DFT results

DFT (r2SCAN) predicts that Ag-site Mg in AgSbTe2 [R-3m] (1 of 7 replaced) has a density of states within about 0.4 eV of the Fermi level of 0.185 states/eV per atom. GW (G0W0@PBEsol) predicts that Na2AuSb [Cmcm] has a calculated band gap of 0.53 eV. DFT (LDA) gives the (110) facet of Nb4Ta2C3 [C2/m] (8.9 Å thin film) a mean distance to the nearest neighbour of 2.107 Å, a distance between the film's outermost nuclei of 7.822 Å and a shortest distance between two atoms of 2.038 Å. PET-MAD-S 1.6+D3(BJ) (machine-learned potential) predicts that NbMo2ReS8 [Pm] (remark: without LO-TO splitting) has a highest zone-center phonon frequency of 424 cm⁻¹. HSEsol predicts that a sheet of TiZrSeS5 has a calculated band gap of 1.46 eV. GFN1-xTB (tight binding) gives SnSi6C7 [R3m] an elastic constant C13 of 82.94 GPa, an elastic constant C33 of 428.4 GPa and an elastic constant C44 of 99.18 GPa. DFT (LDA) gives the (11-20) surface of anti-CdCl2-type Cs2O [R-3m] (6.2 Å film) an electron affinity of 1.95 eV. In experiments on Cs2O (R-3m), the electron affinity is 0.6 eV (approximate). DFT (LDA) gives a sheet of α-PbO [P4/nmm] (layer number N = 1) an electron affinity of 2.33 eV.